Computed values

orthorhombic Na3(BF4)I2 (Cmc2_1) was studied in DFT (PBE), where its magnetic moment equals 0.00 μB per atom.

Within DFT (r2SCAN), tetragonal Pr2Fe3Co6Si9 (I4/mmm) (remark: 4f moments left out; the magnetic order is undecided) is found to have a magnetic moment of 0.07 μB per atom.